ωB97M-V//ωB97X-D3(BJ) run on the gas-phase dissociative ionization e⁻ + InMe2(StBu) → InMe(StBu) + CH3⁺ + 2 e⁻ (remark: not checked against measurements) finished: Eth (thermochemical, 0 K) = 12.44 eV
PBE0-D3(BJ)//ωB97X-D3(BJ) run on reaction BiOF(g) + e⁻ → BiF⁺(g) + O⁻(g) + e⁻ (remark: not checked against measurements) finished: Eth (thermochemical, 0 K) = 10.49 eV
ωB97M-V//ωB97X-D3(BJ) run on gas-phase dissociative electron attachment e⁻ + Hf(CF3)(OMe)3 → Hf(CF3)(OMe)2 + OCH3⁻ (remark: not checked against measurements) finished: Eth (thermochemical, 0 K) = 3.98 eV
r²SCAN-D4//ωB97X-D3(BJ) run on the gas-phase dissociative electron attachment e⁻ + disilazane → SiH3NH + SiH3⁻ (remark: not checked against measurements) finished: Eth (thermochemical, 0 K) = 3.02 eV
ωB97M-V//ωB97X-D3(BJ) run on gas-phase dissociative electron attachment e⁻ + AlMe2(OtBu) → AlMe(OtBu) + CH3⁻ (remark: not checked against measurements) finished: Eth (thermochemical, 0 K) = 3.58 eV
PBE0-D3(BJ)//ωB97X-D3(BJ) run on reaction GaCl2I(g) + e⁻ → GaClI⁺(g) + Cl⁻(g) + e⁻ (remark: not checked against measurements) finished: Eth (thermochemical, 0 K) = 8.22 eV
r²SCAN-D4//ωB97X-D3(BJ) run on gas-phase dissociative ionization e⁻ + AlMe2Ph → AlMe2 + Ph⁺ + 2 e⁻ (remark: not checked against measurements) finished: Eth (thermochemical, 0 K) = 11.95 eV
CCSD(T)//ωB97X-D3(BJ) run on dissociative electron ionisation of isolated In(O2CH) (products: In⁺, O2CH, 2 e⁻) (remark: not checked against measurements) finished: Eth (thermochemical, 0 K) = 10.36 eV
r²SCAN-D4//ωB97X-D3(BJ) run on gas-phase dissociative ionization e⁻ + Ir(EtCp)(C2H4) → Ir(C2H4)⁺ + EtCp + 2 e⁻ (remark: not checked against measurements) finished: Eth (thermochemical, 0 K) = 11.46 eV
CCSD(T)//ωB97X-D3(BJ) run on the gas-phase dissociative electron attachment e⁻ + BMe(OiPr) → B(OiPr) + CH3⁻ (remark: not checked against measurements) finished: Eth (thermochemical, 0 K) = 2.23 eV
CCSD(T)//ωB97X-D3(BJ) run on the gas-phase dissociative electron attachment e⁻ + YCl3(C2H4) → YCl2(C2H4) + Cl⁻ (remark: not checked against measurements) finished: Eth (thermochemical, 0 K) = 1.39 eV
ωB97M-V//ωB97X-D3(BJ) run on gas-phase reaction e + GeH3(SH) → GeH2(SH) + H⁺ + 2e (remark: not checked against measurements) finished: Eth (thermochemical, 0 K) = 16.86 eV
CCSD(T)//ωB97X-D3(BJ) run on gas-phase ion-pair formation e⁻ + SiH3CH2SiH2Me → CH3SiH2CH2SiH2⁺ (rearranged) + H⁻ + e⁻, parent molecule: 1,3-disilabutane (remark: not checked against measurements) finished: Eth (thermochemical, 0 K) = 9.50 eV
PBE0-D3(BJ)//ωB97X-D3(BJ) run on gas-phase ion-pair formation e⁻ + SnMe3Et → SnMe3⁻ + C2H5⁺ + e⁻ (remark: not checked against measurements) finished: Eth (thermochemical, 0 K) = 9.37 eV
B2GP-PLYP-D3(BJ)//ωB97X-D3(BJ) run on gas-phase dissociative electron attachment e⁻ + GaMe2(NCO) → GaMe2 + NCO⁻ (remark: not checked against measurements) finished: Eth (thermochemical, 0 K) = 1.24 eV
ωB97M-V//ωB97X-D3(BJ) run on Co(CO)3⁻ + F dissociation channel of electron attachment to an isolated CoF(CO)3 molecule (remark: not checked against measurements; far from the other functionals; the double hybrid and the other functionals disagree; a ground state's spin is unsure) finished: Eth (thermochemical, 0 K) = 3.07 eV